Computed values

r²SCAN gives V3WO8 (space group Cmmm) an average volume per atom of 10.3 A^3/atom.
PET-OMat-S (machine-learned potential) gives NbZrSiGe (space group Pmmm) (+1% biaxial strain in the (100) plane) an average volume per atom of 17.9 A^3/atom.
PET-MAD-S 1.6 (machine-learned potential) predicts that Hg2PoTe (space group P4/mmm) (+2% uniaxial strain along [110]) has an average volume per atom of 29.5 A^3/atom.
PET-OMat-S (machine-learned potential) predicts that Cd2Pb3S5 (space group I4/mmm) (-0.75% biaxial strain in the (100) plane) has an average volume per atom of 24.6 A^3/atom.
HSE06 predicts that Cs2La2TeSe3 (space group P3m1) (+3% biaxial strain in the (11-20) plane) has an average volume per atom of 39.5 A^3/atom.
PET-OMat-S (machine-learned potential) predicts that Mn2N (space group P42/mnm) has an average volume per atom of 10.3 A^3/atom.
CHGNet 0.3.0 (machine-learned potential) gives V4Ag3CuO12 (space group Immm) (-3% biaxial strain in the (001) plane) an average volume per atom of 10.4 A^3/atom.
HSE06 predicts that GaCuPt2 (space group P4/mmm) has an average volume per atom of 14.0 A^3/atom.